Computed values

OH-terminated m-HfO2(-111) (terminal OH: 2.3 nm⁻², bridging OH: 2.3 nm⁻²), C atom (bonded to 2 H, C and S) of intact adsorbed HexSH, surface coverage 0.76 nm⁻²
functional: r²SCAN on r²SCAN+rVV10 geometries
Bader atomic charge q(C) in the electronic ground state: -0.04 e
final-state partial charge on C from Bader analysis, including the charge of the core hole: -1.06 e
gain in QTAIM electron population of the adsorbate due to the core hole (exaggerates the charge transfer): 0.14

amorphous SiO2 bearing 4.1 OH groups per square nanometer, C atom (in C2H6NSi; bonded to 2 H, N and Si) of the adsorbed product of the step O-SiH(NMe2)2* → O-SiH(NMeCH2)* + HNMe2 (earlier: SiH(NMe2)3 binds at O-H and loses NMe2 as HNMe2), surface coverage 0.69 nm⁻²
functional: r²SCAN on r²SCAN+rVV10 geometries
remark: one small patch, and a learned potential made the glass; the surface is metastable, as it has a lower form; the product may have lower forms
Bader atomic charge q(C) in the electronic ground state: -0.39 e
final-state partial charge on C from Bader analysis, including the charge of the core hole: -1.06 e
gain in QTAIM electron population of the adsorbate due to the core hole (exaggerates the charge transfer): 0.11

Mo(110), with half a layer of O in threefold hollows (2×1), C atom (bonded to 2 N, and to Mo of the surface) of intact adsorbed 1,3-dimethylimidazol-2-ylidene, coverage 0.89 per nm²
functional: r²SCAN on r²SCAN+rVV10 geometries
Bader atomic charge q(C) in the electronic ground state: 0.74 e
final-state partial charge on C from Bader analysis, including the charge of the core hole: -0.17 e
gain in QTAIM electron population of the adsorbate due to the core hole (exaggerates the charge transfer): 0.79

adsorbate-free Ru(0001), C atom (in CO; bonded to O, and to Ru of the surface; one of 2 alike) of the adsorbed product of the step W(CO)5* → W(CO)4* + CO* (earlier: W(CO)6 dissociates at its bond to CO), surface coverage 0.99 nm⁻²
functional: r²SCAN on r²SCAN+rVV10 geometries
remark: the product may have lower forms
Bader atomic charge q(C) in the electronic ground state: 0.91 e
final-state partial charge on C from Bader analysis, including the charge of the core hole: 0.26 e
gain in QTAIM electron population of the adsorbate due to the core hole (exaggerates the charge transfer): 1.11
highest minus lowest initial-state C 1s core-level shift (CLS) among like atoms: 0.09 eV

clean MgO(100), C atom (in CHO2; bonded to H and 2 O) of reacted HCOOH (split into CHO2 (on Mg) and H (on O)), surface coverage 0.71 nm⁻²
functional: r²SCAN on r²SCAN+rVV10 geometries
remark: other products may be lower; less sure, as electrons probably drifted into a level that the hole pulls down
final-state partial charge on C from Bader analysis, including the charge of the core hole: 0.47 e
gain in QTAIM electron population of the adsorbate due to the core hole (exaggerates the charge transfer): 0.30

gaseous pivalic acid (tBuCOOH), C atom (bonded to 4 C), isolated molecule
functional: r²SCAN on r²SCAN+rVV10 geometries
Bader atomic charge q(C) in the electronic ground state: 0.10 e
final-state partial charge on C from Bader analysis, including the charge of the core hole: -1.02 e

bare C54-TiSi2(001), C atom (in CO; bonded to O, and to Ti of the surface) of reacted CoCp(CO)2 (split into C5H5Co (on Si and Ti), CO (on Ti) and CO (on Si and Ti)), coverage 0.64 per nm²
functional: r²SCAN on r²SCAN+rVV10 geometries
remark: the thin slab distorts; the surface is metastable, as it has a lower form; other products may be lower
Bader atomic charge q(C) in the electronic ground state: 0.77 e
final-state partial charge on C from Bader analysis, including the charge of the core hole: 0.11 e
gain in QTAIM electron population of the adsorbate due to the core hole (exaggerates the charge transfer): 1.08

sapphire (Al2O3), carbon–carbon complex (CAl–CO), charge -3, atom: C with 1 C at 1.25 Å and 1 Al at 2.06 Å, part of the defect
functional: r²SCAN
ground-state q_Bader(C): -0.94 e